* Ni3Sb (Pm-3m): vdW-DF-cx DOS near EF (about ±0.2 eV) 0.934 states/eV per atom, Fermi velocity averaged over the Fermi surface 2.621 10⁵ m/s, Voigt–Reuss–Hill shear modulus 74.02 GPa, Young's modulus (Voigt–Reuss–Hill average) 196.9 GPa, C11 277.2 GPa, C12 150.7 GPa